We ran LDA on P-doped wurtzite GaN (8.33% anion substitution) (variable-cell relaxation to zero stress, Ga₄₈P₄N₄₄ supercell) (remark: not checked against measurements) and found that its unit-cell parameter a is 3.207 angstrom and its unit-cell edge c is 5.229 angstrom.
When cubic rocksalt (B1) GaN with zinc and germanium substituting 12.5% and 12.5% of the cations, respectively (0 GPa, Ga₃₆Zn₆Ge₆N₄₈ quasirandom supercell, single configuration) is calculated with LDA (remark: not checked against measurements), the unit-cell parameter a is 4.190 angstrom.
We ran r2SCAN+rVV10 on layered hexagonal phase of Zn₀.₆₇Mg₀.₃₃O with yttrium on 12.5% of the cation sites and a compensating cation-vacancy concentration of 6.25% of those sites, constrained to stay flat (0 GPa, Zn₂₃Mg₁₆Y₆O₄₈ quasirandom supercell, single configuration) (remark: not checked against measurements) and found that its unit-cell parameter a is 3.506 angstrom and its unit-cell edge c is 4.414 angstrom.
Experimentally, RuO2 (P42/mnm) has a = 4.51, c = 3.11 Å (tetragonal). When RuO2 in P42/mnm (rutile-type structure) is calculated with PBEsol, the a-axis lattice constant is 4.466 angstrom and the unit-cell edge length c is 3.093 angstrom.
We ran LDA on planar-constrained hexagonal h-AlN with 8.33% of the cations replaced by Ga and 8.33% by Gd (0 GPa, Al₄₀Ga₄Gd₄N₄₈ quasirandom supercell, single configuration) (remark: not checked against measurements) and found that its unit-cell parameter a is 3.343 angstrom and its unit-cell edge c is 4.248 angstrom.
When wurtzite ZnO with 33.3% Mn on the cation sublattice (0 GPa, Zn₃₂Mn₁₆O₄₈ quasirandom supercell, single configuration) is calculated with r2SCAN (remark: not checked against measurements; an electronic state is unsure), the unit-cell parameter a is 3.284 angstrom and the unit-cell edge c is 5.270 angstrom.
We ran PBEsol on cubic rocksalt (B1) AlN with boron and gadolinium substituting 8.33% and 8.33% of the cations, respectively (0 GPa, Al₄₀B₄Gd₄N₄₈ quasirandom supercell, single configuration) (remark: not checked against measurements) and found that its unit-cell parameter a is 4.172 angstrom.
When layered hexagonal phase of ZnO with cerium on 2.08% of the cation sites and a compensating cation-vacancy concentration of 2.08% of those sites, constrained to stay flat (0 GPa, Zn₄₆CeO₄₈ quasirandom supercell, single configuration) is calculated with r2SCAN (remark: not checked against measurements), the unit-cell parameter a is 3.428 angstrom and the unit-cell edge c is 4.502 angstrom.
We ran LDA on Zr-alloyed PbTiO₃ perovskite with 1 Zr on the Ti sublattice per 8 formula units (P4mm phase, no external stress, a ≤ b ≤ c in pseudocubic notation) (remark: not checked against measurements; functionals give different forms of the perovskite cell) and found that its cell parameter a is 3.884 angstrom, its lattice constant b is 3.884 angstrom, its cell parameter along the c axis is 4.091 angstrom, its cell volume per formula unit is 61.73 Å3 and its mean angle subtended at a shared anion by adjacent octahedral cations is 168.0 °.
When Gd-substituted polar orthorhombic HfO₂ with Gd on 12.5% of cation sites and 3.12% of the O sites vacant to compensate it ((111) film, biaxial strain ε = 0%, one quasi-random cation arrangement in a Hf₂₈Gd₄O₆₂ cell) is calculated with LDA (remark: not checked against measurements), the unit-cell parameter a is 5.194 angstrom, the b is 5.030 angstrom and the unit-cell edge c is 5.079 angstrom.
When zincblende ZnS with 25% Cd cation substitution (0 GPa, Zn₃₆Cd₁₂S₄₈ quasirandom supercell, single configuration) is calculated with r2SCAN+rVV10 (remark: not checked against measurements), the unit-cell parameter a is 5.486 angstrom.
When tetragonal Lu₂Au₂In in P4/mbm is calculated with r2SCAN (remark: the lattice has imaginary phonons at 295 K in one or more functionals), the a-axis lattice constant is 7.7984 angstrom.
When perovskite SrZrO3 with 2 In for Zr and 1 O vacancy in 8 formula units (lowest arrangement found, stress-free, space group Pm, pseudocubic axes a ≤ b ≤ c) is calculated with LDA (remark: not checked against measurements), the cell parameter a is 4.052 angstrom, the lattice constant b is 4.057 angstrom, the cell parameter along the c axis is 4.066 angstrom, the cell volume per formula unit is 66.84 Å3, the mean angle subtended at a shared anion by adjacent octahedral cations is 153.5 ° and the maximum deviation of the cell angles from 90° is 0.6 °.
We ran r2SCAN on polar Pca2₁ ZrO₂ with cation-site Al and anion-site Cl fractions of 3.12% and 1.56% respectively (0 GPa, Zr₃₁AlO₆₃Cl quasirandom supercell, single configuration) (remark: not checked against measurements) and found that its unit-cell parameter a is 5.314 angstrom, its b is 5.074 angstrom and its unit-cell edge c is 5.105 angstrom.
We ran r2SCAN+rVV10 on cubic rocksalt (B1) GaN with strontium and germanium substituting 4.17% and 4.17% of the cations, respectively (0 GPa, Ga₄₄Sr₂Ge₂N₄₈ quasirandom supercell, single configuration) (remark: not checked against measurements) and found that its unit-cell parameter a is 4.262 angstrom.
We ran r2SCAN on rs-Zn₀.₆₇Mg₀.₃₃O with 4.17% La and 2.08% charge-compensating vacancies on the cation sites (0 GPa, Zn₂₉Mg₁₆La₂O₄₈ quasirandom supercell, single configuration) (remark: not checked against measurements) and found that its unit-cell parameter a is 4.304 angstrom.
We ran r2SCAN on planar-constrained hexagonal h-GaN with 8.33% of the cations replaced by Mg and 8.33% by Hf (epitaxially strained to the (0001) plane of the wurtzite phase at +2% biaxial strain, single Ga₄₀Mg₄Hf₄N₄₈ SQS) (remark: not checked against measurements) and found that its unit-cell parameter a is 3.300 angstrom and its unit-cell edge c is 4.826 angstrom.
When planar-constrained hexagonal h-AlN with 16.7% of the cations replaced by Zn and 16.7% by Ti (epitaxially strained to the (0001) plane of the wurtzite phase at -2% biaxial strain, single Al₃₂Zn₈Ti₈N₄₈ SQS) is calculated with r2SCAN+rVV10 (remark: not checked against measurements), the unit-cell parameter a is 3.100 angstrom and the unit-cell edge c is 4.644 angstrom.
When Sc/V co-substituted Pca2₁ HfO₂ (Sc on 3.12% of cation sites, V on 3.12% of cation sites) (0 GPa, Hf₃₀ScVO₆₄ quasirandom supercell, single configuration) is calculated with PBEsol (remark: not checked against measurements), the unit-cell parameter a is 5.237 angstrom, the b is 5.008 angstrom and the unit-cell edge c is 5.038 angstrom.
When layered hexagonal (held flat) AlN with Zn on 16.7% of the cation sites and Si on 16.7% of the cation sites (clamped to the wurtzite phase's (0001) plane at -1% biaxial strain, one quasi-random Al32Zn8Si8N48 cell) is calculated with LDA (remark: not checked against measurements), the unit-cell parameter a is 3.048 angstrom and the unit-cell edge c is 4.656 angstrom.
We ran r2SCAN on layered hexagonal (held flat) GaN with Mg on 8.33% of the cation sites and Ti on 8.33% of the cation sites (clamped to the wurtzite phase's (0001) plane at 0% biaxial strain, one quasi-random Ga40Mg4Ti4N48 cell) (remark: not checked against measurements) and found that its unit-cell parameter a is 3.211 angstrom and its unit-cell edge c is 4.950 angstrom.
When planar-constrained hexagonal h-GaN with 25% of the cations replaced by Be and 25% by Zr (0 GPa, Ga₂₄Be₁₂Zr₁₂N₄₈ quasirandom supercell, single configuration) is calculated with r2SCAN+rVV10 (remark: not checked against measurements), the unit-cell parameter a is 3.315 angstrom and the unit-cell edge c is 4.741 angstrom.
We ran LDA on planar-constrained hexagonal h-Al₀.₇₅Sc₀.₂₅N with 2.08% of the cations replaced by Zn and 2.08% by Zr (0 GPa, Al₃₄Sc₁₂ZrZnN₄₈ quasirandom supercell, single configuration) (remark: not checked against measurements) and found that its unit-cell parameter a is 3.384 angstrom and its unit-cell edge c is 4.235 angstrom.
When zinc- and germanium-codoped wurtzite GaN, with 25% and 25% of cation sites occupied, respectively (0 GPa, Ga₂₄Zn₁₂Ge₁₂N₄₈ quasirandom supercell, single configuration) is calculated with PBEsol (remark: not checked against measurements), the unit-cell parameter a is 3.187 angstrom and the unit-cell edge c is 5.196 angstrom.